* RbNiInCl6 (P312): PBEsol ΔHf -1.21 eV per atom